Simulation summary

Al2SbAs in Cmmm (3 + 3 superlattice) was studied in HSE06, where its mean separation ⟨d⟩ between antimony and its 4 closest neighbors equals 2.648 Å.